| crystal | space group | case | theory | remark | result |
|---|---|---|---|---|---|
| KRbMg4As2S2 | C222 | - | optB88-vdW | - | volume 30.6 Å³/atom |
| ordered Be5Hf0.5Zr0.5 | P6/mmm, #191 | neutral Be vacancy (VBe) (site 3 of 3), 36-atom cell, chemical potentials of the pure elements | PET-OMAD-S (machine-learned potential) | - | formation energy 2.09 eV |
| CrNbC2 | - | thin film exposing the (11-20) face, roughly 7 angstroms thick, using the ordered phase's crystallographic axes, outermost chromium atoms replaced by hafnium | r2SCAN meta-GGA | doubtful | work function 3.56 eV |
| BiScAl2O6 | R3, #146 | neutral Li in an interstitial position (Li_i), 40-atom supercell | r2SCAN meta-GGA | doubtful: the moment doesn't fit the electron count, so bands are partly filled on this k-mesh | net spin moment of the cell 0.751 μB; largest spin moment on one atom 0.066 μB |